Simulation summary

| compound | system | functional | remark | partial-Hessian imaginary frequency (remaining host atoms fixed) [cm^-1] | separation between the Si under attack and the departing O [angstrom] | Si(attacked)–O(molecule) distance [angstrom] | O(molecule)–H(transferred) distance [angstrom] | leaving O–transferred H separation [angstrom] |
|---|---|---|---|---|---|---|---|---|
| amorphous SiOCN with 11% H (modelled as Si40O40N18C10H14) | reaction Si-O + CH3OH → Si-OCH3 + H-O of one molecule with one Si-O bond, at one 1.64 Å bond picked as typical, with the attacked Si bonded to 2 O and 2 C, and the leaving O to 2 Si at an angle of 120° to the bond, at the transition state | r²SCAN+rVV10 | the glass is a bond-switching model; other bonds change too; the attacked bond doesn't fully break | 276 | 1.77 | 2.47 | 1.62 | 1.01 |